First-principles data

| formula | symmetry | case | functional | E − E(P3m1 order, 13% unlike pairs) [meV/atom] |
|---|---|---|---|---|
| WSSe | P3m1 | P3m1 order with 20% unlike pairs | rev-vdW-DF2 | -1.683 |